Q: What does r²SCAN give for Ni<sub>20</sub>V<sub>3</sub>B<sub>6</sub> (space group Fm-3m, #225) (remark: the magnetic order is undecided)?
A: The net magnetic moment is 0.04 μB per atom.